AlLu₂Ni₂ (Immm) by r²SCAN => theoretical density 9.39 g/cc, formation energy ΔEcp relative to the most competing phases -14 meV/atom, energy of cohesion 4.89 eV per atom, density of states at the Fermi level 0.52 per eV per atom
SiTa (Pnma) by r²SCAN => theoretical density 11.45 g/cc, energy of cohesion 6.74 eV per atom, density of states at the Fermi level 0.47 per eV per atom
Ru₃Si₂Th (P6/mmm) by r²SCAN+rVV10 => theoretical density 10.08 g/cc, formation energy ΔEcp relative to the most competing phases 58 meV/atom, energy of cohesion 6.78 eV per atom, density of states at the Fermi level 0.52 per eV per atom
HfSnY (I4/mmm) by GGA-PBEsol => theoretical density 8.62 g/cc, formation energy ΔEcp relative to the most competing phases 47 meV/atom, density of states at the Fermi level 1.47 per eV per atom
Mg7Sn(CO3)8 (R-3), no spin by r²SCAN+U => theoretical density 3.24 g/cc
alpha-molybdenum(VI) oxide (Pnma) by r²SCAN+U => theoretical density 4.61 g/cc, formation energy ΔEcp relative to the most competing phases 29 meV/atom; vs expt.: density = 4.696 g/cm³ (299 K)
BiS₃Sc (R3c) by r²SCAN+rVV10 => theoretical density 4.91 g/cc, formation energy ΔEcp relative to the most competing phases 41 meV/atom, energy of cohesion 4.49 eV per atom
GaNd₃O₆ (Cmc2₁) by HSE => theoretical density 6.67 g/cc, formation energy ΔEcp relative to the most competing phases -10 meV/atom
Hf₄O₃₂RuSr₂₃ (Cmmm) by r²SCAN0 => theoretical density 5.50 g/cc, formation energy ΔEcp relative to the most competing phases 66 meV/atom
dicobalt nitride (Co₂N) (Pnnm), nonmagnetic calculation by r²SCAN => theoretical density 8.21 g/cc, energy of cohesion 4.54 eV per atom, density of states at the Fermi level 0.833 per eV per atom; vs expt.: Co2N (Pnnm): density = 7.66 g/cm³ (X-ray density)
Co₁₃Ga₃ (Amm2) by r²SCAN => theoretical density 8.92 g/cc, formation energy ΔEcp relative to the most competing phases 49 meV/atom, energy of cohesion 4.39 eV per atom, density of states at the Fermi level 0.46 per eV per atom
InP3 (R-3m) by r²SCAN+rVV10 => theoretical density 4.30 g/cc, formation energy ΔEcp relative to the most competing phases 24 meV/atom, energy of cohesion 3.47 eV per atom, density of states at the Fermi level 0.10 per eV per atom
spinel CuTi2S4 (Fd-3m) by GGA-PBEsol => theoretical density 3.97 g/cc, formation energy ΔEcp relative to the most competing phases -23 meV/atom, density of states at the Fermi level 0.62 per eV per atom
scheelite-type samarium arsenate by r²SCAN => theoretical density 6.50 g/cc, formation energy ΔEcp relative to the most competing phases -256 meV/atom
Mg₃Se₄Zn (P-43m) by r²SCAN => theoretical density 3.71 g/cc, formation energy ΔEcp relative to the most competing phases 16 meV/atom, energy of cohesion 3.39 eV per atom
AsKZn (P4/nmm) by r²SCAN => theoretical density 4.10 g/cc, formation energy ΔEcp relative to the most competing phases 41 meV/atom, energy of cohesion 2.30 eV per atom
HPrSn (Cmcm) by r²SCAN => theoretical density 7.06 g/cc, formation energy ΔEcp relative to the most competing phases -32 meV/atom, density of states at the Fermi level 0.22 per eV per atom
FeSi₇Zr₁₆ (I422) by r²SCAN => theoretical density 6.10 g/cc, formation energy ΔEcp relative to the most competing phases 34 meV/atom, energy of cohesion 6.05 eV per atom, density of states at the Fermi level 0.66 per eV per atom
AsInSeZn (I2₁2₁2₁) by r²SCAN => theoretical density 5.40 g/cc, formation energy ΔEcp relative to the most competing phases 54 meV/atom, energy of cohesion 2.88 eV per atom
PbCd6O8 (Fm-3m) by r²SCAN => theoretical density 8.02 g/cc, formation energy ΔEcp relative to the most competing phases 27 meV/atom, energy of cohesion 3.32 eV per atom
B₃Cr₂ (Cmcm) by r²SCAN => theoretical density 5.63 g/cc, formation energy ΔEcp relative to the most competing phases 11 meV/atom, energy of cohesion 5.48 eV per atom, density of states at the Fermi level 0.45 per eV per atom; vs expt.: density = 5.6 g/cm³ (orthorhombic)
Al₁₅NiO₄₈W₈ (C2) by HSE => theoretical density 6.73 g/cc, formation energy ΔEcp relative to the most competing phases 81 meV/atom
AuCu3-type In₃Y by r²SCAN => theoretical density 7.33 g/cc, formation energy ΔEcp relative to the most competing phases -96 meV/atom, energy of cohesion 3.36 eV per atom, density of states at the Fermi level 0.49 per eV per atom
CGaTa₂ MAX phase (P6₃/mmc) by r²SCAN+rVV10 => theoretical density 13.10 g/cc, formation energy ΔEcp relative to the most competing phases -7 meV/atom, energy of cohesion 7.45 eV per atom, density of states at the Fermi level 0.37 per eV per atom; vs expt.: density = 13.05 g/cm³ (theoretical density from lattice parameters)
pyrochlore In₂O₇Ru₂ by r²SCAN => theoretical density 7.25 g/cc, formation energy ΔEcp relative to the most competing phases 49 meV/atom, energy of cohesion 4.83 eV per atom
AgIrS₂ (P2₁/m) by r²SCAN => theoretical density 7.71 g/cc, formation energy ΔEcp relative to the most competing phases -3 meV/atom, energy of cohesion 4.37 eV per atom
N₃PSi (P2₁) by r²SCAN => theoretical density 3.00 g/cc, formation energy ΔEcp relative to the most competing phases 10 meV/atom, energy of cohesion 5.30 eV per atom
Ag₃Cu₃P₂S₈ (P1) by r²SCAN => theoretical density 4.50 g/cc, formation energy ΔEcp relative to the most competing phases 6 meV/atom, energy of cohesion 3.48 eV per atom
bismuth chloride (BiCl₃) (Pnma), nonmagnetic calculation by r²SCAN => theoretical density 4.72 g/cc, energy of cohesion 2.68 eV per atom; vs expt.: BiCl3 (Pna21): density = 4.75 g/cm³ (printed as specific gravity), cohesive energy = 951.2 kJ/mol (298.15 K, enthalpy of atomisation at 298 K)
Ge₂IrPu (Immm) by r²SCAN => theoretical density 12.45 g/cc, formation energy ΔEcp relative to the most competing phases -27 meV/atom, energy of cohesion 5.25 eV per atom, density of states at the Fermi level 0.55 per eV per atom
Zr5P2Te4 (R-3m) by r²SCAN+rVV10 => theoretical density 6.60 g/cc, formation energy ΔEcp relative to the most competing phases 26 meV/atom, energy of cohesion 5.55 eV per atom, density of states at the Fermi level 0.27 per eV per atom
Sc5Sb2Te2 (Cmce) by r²SCAN+rVV10 => theoretical density 5.70 g/cc, formation energy ΔEcp relative to the most competing phases 84 meV/atom, energy of cohesion 4.62 eV per atom, density of states at the Fermi level 0.84 per eV per atom